Calculated properties

| crystal | symmetry | theory | B0 [GPa] |
|---|---|---|---|
| LaZn2PN4 | I-42m | r2SCAN meta-GGA | 165 |